Computed values

crystal; space group; system; theory; remark; result
otherwise H-covered Si0.5Ge0.5(001)-2×1, strained to the lattice of Si (−2.0%); -; reaction Cl* + H* → HCl(g) (recombinative desorption) at the two atoms of one dimer (Si-Cl and Si-H), 2.36 nm² cell; RPBE//r2SCAN+rVV10; "not checked against measurements; one random arrangement of the alloy"; "net reaction energy to the desorbed, separated products 2.39 eV; ΔE_rxn (adsorbed products, before desorption) 2.39 eV; desorption energy E_des (gaseous product) 0.00 eV"
bare TiN(100); -; reaction SiMe3(NHSiMe3) → SiMe3* + NHSiMe3* (SiMe3(NHSiMe3) = hexamethyldisilazane), 1.16 nm² cell, gas at 10 Pa; transition-state theory on rev-vdW-DF2//r2SCAN+rVV10; "this method missed its lab check on sticking probabilities; crowded by its periodic images; the product can fall back, so it assumes a further step that takes 1 s"; "common logarithm of the net per-site reaction rate in s⁻¹ at 150 °C, competition from other reactions ignored -10.8; common logarithm of the net per-site reaction rate in s⁻¹ at 250 °C, competition from other reactions ignored -9.7; common logarithm of the net per-site reaction rate in s⁻¹ at 350 °C, competition from other reactions ignored -10.0; common logarithm of the net per-site reaction rate in s⁻¹ at 450 °C, competition from other reactions ignored -10.4"
reaction Sc(NH2)2(g) + e⁻ → Sc(NH2)⁺(g) + NH2(g) + 2e⁻; -; -; PBE0-D3(BJ)//ωB97X-D3(BJ); not checked against measurements; thermochemical threshold at 0 K 9.88 eV
clean tungsten (110) surface; -; "reaction MoO2Cl2 → MoOCl2* + O* at a full inhibitor layer of 3-hexyne (bound by hexyne → C6H9* + ½ H2; 3.4 per nm²), 1.48 nm² supercell, gas pressure 10 Pa"; transition-state theory on rev-vdW-DF2//r2SCAN+rVV10; "not checked against measurements; from a constrained structure, not a true saddle; the top may be a constrained point on the way into the layer; with estimated vibrations"; "common logarithm of the net per-site reaction rate in s⁻¹ at 250 °C, competition from other reactions ignored -2.4; common logarithm of the net per-site reaction rate in s⁻¹ at 400 °C, competition from other reactions ignored -2.0; common logarithm of the net per-site reaction rate in s⁻¹ at 550 °C, competition from other reactions ignored -1.7"
β-Si3N4; -; Zn interstitial, q = +2, defect density 1×10²⁰ cm⁻³, without phonon-carrier scattering, orientational average; PBEsol (partly with r2SCAN force constants) + T-matrix and Boltzmann transport; "the same calculation in r2SCAN missed its lab check on dopants that give free carriers; the defect's scattering is probably a little low; this method makes the pure crystal's conductivity far too high; a defect's relative effect may be much too large; rough, as an atom is too loosely held to be harmonic"; suppression of the phonon thermal conductivity at room temperature 35 %
gaseous GeH3; -; name: germyl radical; binary-encounter-Bethe (BEB) theory on Hartree-Fock orbitals with an ωB97M-V threshold; not checked against measurements; position of the maximum in the electron ionisation cross-section 55 eV
amorphous phase of Al2O3; -; one Ne atom; rev-vdW-DF2 on r2SCAN+rVV10 geometries; "not checked against measurements; a learned potential made the glass"; "median of ETS − E_gas for permeation over 5 cells (TS: highest point of the easiest path through the glass, gas: free-gas reference state) 3.09 eV; median of ETS − E_min for diffusion over 5 cells (TS: highest point of the easiest path through the glass, min: lowest-energy site) 2.71 eV"
amorphous InGaZnO4 of low density (5.53 g/cm³); -; O atom (neighbours Zn at 1.91 Å (which has 4 O), Zn at 2.04 Å (4 O), In at 2.18 Å (6 O), In at 2.25 Å (5 O)), defect-free, quenched sample 1, 1 eV broadening, energy scale calibrated to ZnO's measured peak; r2SCAN with a full core hole; "such values missed their lab check; a learned potential made the glass"; location of the 5th of 5 maxima in the O K-edge absorption cross-section 546.0 eV
O vacancy occupied by a single H atom in amorphous In-Ga-Zn-O (In:Ga:Zn = 3:2:1); -; n = 23 electron-trap sites, EF = E_CBM; r2SCAN; "a learned potential made the glass; not checked against measurements"; percentage of sites favoring the +1 charge state energetically 100 %
(2×2)-O/Ru(0001) (0.25 ML, hcp hollow); -; intact adsorbed N2H4, adsorption density 0.99 nm⁻²; r2SCAN on r2SCAN+rVV10 geometries; -; adsorbate-modified work function 4.78 eV
SiC; P63mc; 4H polytype, in tension along [2-1-10], other stresses relaxed; HSE06 on r2SCAN geometries; the same calculation in r2SCAN missed its lab check; tensile σ_ideal (estimated at r2SCAN ε_peak) 62.1 GPa
amorphous multicomponent oxide with In, Ga and Zn cations in a mole ratio of 2:1:1; -; "Zn atom (bonded to 4 O and 1 H; to 5 O without the defect; 2.07 Å from the defect) at an O vacancy holding one H (charge +1; as H on metal; the missing O was bonded to 1 In, 1 Ga and 1 Zn; nearest metals Ga at 1.7 Å, Zn at 2.1 Å, In at 2.1 Å, In at 3.6 Å and In at 3.8 Å)"; r2SCAN; "such values missed their lab check; a learned potential made the glass"; "zinc-67 quadrupolar coupling C_Q -16.2 MHz; asymmetry parameter of the nuclear quadrupole interaction 0.77"
gas-phase dissociative electron attachment e⁻ + TiCl3(OEt) → TiCl3⁻ + OEt; -; -; r2SCAN-D4//ωB97X-D3(BJ); "not checked against measurements; a structure keeps a stray imaginary mode"; thermochemical threshold at 0 K 2.33 eV
reaction Zn(Me-amd)* → Zn* + Me-amd* on Ir(111); -; Me-amd: N,N'-dimethylacetamidinate; harmonic transition-state theory on rev-vdW-DF2; "this method missed its lab check on barriers; no saddle was found on the path"; "log₁₀ of the forward rate constant kf (s⁻¹) at 200 °C 13.0; log₁₀ of the forward rate constant kf (s⁻¹) at 300 °C 13.1; log₁₀ of the forward rate constant kf (s⁻¹) at 400 °C 13.1; log10 of the site-normalized backward rate constant in s⁻¹ at unit coverages, 300 °C 9.7"
amorphous multicomponent oxide with In, Ga and Zn cations in a mole ratio of 3:1:1; -; In atom (bonded to 5 O at 2.02 to 2.24 Å), quenched structure 1, no defects; LAK on r2SCAN geometries; "such values missed their lab check, which had only other elements; a learned potential made the glass"; indium-115 quadrupolar coupling C_Q -266 MHz
gas-phase reaction GaMe2(OiPr) + H2O → GaMe(OH)(OiPr) + CH4; -; -; ωB97M(2)//PBE0-D3(BJ); not checked against measurements; molar enthalpy of reaction, Δ_rH_m, at 298 K -73.1 kJ/mol
gaseous GeCl3(NMe2); -; name: trichloro(dimethylamino)germane; ωB97X-D3(BJ); -; θ_max(Cl–Ge–N) 113 deg
IM2 (aqueous Ge–Si cleavage by HF2⁻, Ge(SiH3)F2-SiH3 cluster model of SiGe); -; "3 further explicit waters, etchant at 1 mol/L, associative path; at this point: adduct"; B3LYP-D4/C-PCM; -; germanium–silicon separation along the bond to the leaving group 2.395 Å
interstitial O at the coincidence interface of NiAl(110) with bcc Ta(110); -; one impurity atom per 0.70 nm², near-coincidence match of 2:3 surface cells, in-plane rotation 0°, misfit accommodated by straining the tantalum 0.1% and 0.1%; r2SCAN; "this method missed its lab check; an idealized interface, with no sites tried inside the Ta; the conductor would break within itself first"; "Rice-Wang strengthening energy per solute atom (positive = strengthening, negative = embrittling), solute remaining on the NiAl surface 1.16 eV; solute effect on work of separation, ΔW_sep per unit area, solute on the NiAl cleavage surface 0.27 J/m2"
gaseous Mo(PF3)4; -; name: tetrakis(trifluorophosphine)molybdenum; ωB97M-V//ωB97X-D3(BJ); -; "molybdenum 4d content of the orbital vacated by vertical electron removal 76 %; phosphorus 3p content of the orbital vacated by vertical electron removal 10 %; fluorine 2p content of the orbital vacated by vertical electron removal 8 %; proportion of the orbital losing an electron on vertical ionization that is not described by the free atoms' occupied shells 5 %; RMS radius of the orbital vacated by vertical ionization 1.6 Å"
an isolated pair of neutral Ge and Cs atoms; -; lowest electronic state found, relative to the separate atoms; scalar-relativistic r2SCAN; not checked against measurements; "energy relative to the separated atoms at R = 1.3 Å 63.93 eV; energy relative to the separated atoms at R = 1.4 Å 44.22 eV; energy relative to the separated atoms at R = 1.5 Å 30.53 eV; energy relative to the separated atoms at R = 1.6 Å 21.00 eV; energy relative to the separated atoms at R = 1.8 Å 9.742 eV; energy relative to the separated atoms at R = 2 Å 4.265 eV"
wurtzite Ga0.75Sc0.25N with Gd on 16.7% of the cation sites; -; stress-free, one quasi-random Ga28Sc12Gd8N48 cell, lowest unconstrained path found for polarization reversal in 48 formula units; HSE06 on r2SCAN+rVV10 geometries; 4f levels left out; calculated band gap Eg (at the transition state) 3.02 eV
parallel-plate capacitor of wurtzite-type Al0.67Sc0.33N(0001) with both Al(111) plates grounded; -; 8 cation planes thick, ordered alloy with zigzag chains of the rarer cation, fcc Al strained to fit the film, abrupt single-domain model, with 1/3 N removed and 1/3 O added for each outermost cation at its top interface, polarized toward the top interface, at the interface that the polarization points toward; r2SCAN+rVV10; "not checked against measurements; an electrode reconstructed"; largest outward offset of the film's O from its terminal cation layer -0.67 Å
surface decomposition of WCl4* to WCl3* + Cl* on the Si termination of tetragonal-phase WSi2(112); -; -; harmonic transition-state theory on optB88-vdW//rev-vdW-DF2; "the same calculation in rev-vdW-DF2 missed its lab check on barriers; no saddle, as the path falls straight to the products; a reactant or product has no intact minimum"; log10 of the site-normalized backward rate constant in s⁻¹ at unit coverages, 300 °C -3.3